Calculated properties

Formula; Symmetry; Theory; Remark; Result
CaMgS2; R-3m; GGA-PBEsol; -; cell volume per atom 19.8 Å³/atom
RuNiPt2; Fm-3m; PET-OMat-S (machine-learned potential); doubtful: the cell is unstable against strain in DFT; "elastic stiffness c11 124.5 GPa; elastic stiffness c12 281.3 GPa; elastic stiffness c44 106.7 GPa"
CuAlF5; Immm; r2SCAN meta-GGA; -; cell volume per atom 11.3 Å³/atom
AgCu2; P4/nmm; PET-OMat-S (machine-learned potential); doubtful: the cell is unstable against strain in DFT; "elastic stiffness c11 106.3 GPa; elastic stiffness c12 115.3 GPa; elastic stiffness c13 88.61 GPa; elastic stiffness c33 158.3 GPa; elastic stiffness c44 -29.16 GPa"